## monoclinic lutetium scandium yttrium oxide LuScY$_{2}$O$_{6}$ (Cm)
DFT (r2SCAN) results
remark: doubtful: the cell and its end members may not have kept one structure
mixing enthalpy with respect to Cm ScYO$_{3}$ and Cm LuYO$_{3}$: 21.55 meV per atom